Simulation summary

HfWC$_2$ (hafnium tungsten carbide) in P6$_3$/mmc was studied in GGA-PBEsol, where its E$_{form}$ equals -0.61 eV/atom.
Rb2(N3)Br in Pmc21 was studied in HSE06, where its theoretical VBM–CBM gap equals 5.36 eV.
CsNaPdC2 in Pmm2 was studied in r²SCAN, where its E$_{form}$ equals 0.05 eV/atom.
As$_4$SeS$_4$ in C2/c was studied in r2SCAN+rVV10, where its crystal density equals 3.57 g/cm³ and its energy relative to competing phases equals 42 meV atom⁻¹.
BiSeI in Pnma was studied in derived from G₀W₀@r2SCAN (with r2SCAN's spin-orbit coupling added), where its theoretical G0W0+SOC band-gap mismatch relative to a target of 2.3 eV equals 0.69 eV.
MgAl2Si2 in I-42d was studied in HSE06, where its theoretical minimum direct energy gap equals 0.53 eV.
Within PBEsol, for the best-conducting or the mean polarisation, KBa$_2$Cu$_3$P$_3$ (potassium barium copper phosphide) in P$\bar{6}$m2 (wavelength: 633, thickness: 10) is found to have an energy of the lowest-lying plasmon mode for the most conducting or the mean polarization of 11.50 eV.
Within r²SCAN, Na$_4$WO$_5$ (sodium tungsten oxide) in P$\bar{1}$ is found to have a crystal density of 4.98 g/cm³, an energy relative to competing phases of -131 meV atom⁻¹ and an energy of cohesion of 4.82 eV/atom.